Calculated properties

cubic SrW4O12 [Im-3m, #229], neutral tungsten interstitial, 34 atoms/cell / MVS (remark: doubtful: the cell's symmetry or starting geometry may have kept it from a lower structure) / density of states within about 0.4 eV of the Fermi level 0.319 states/eV per atom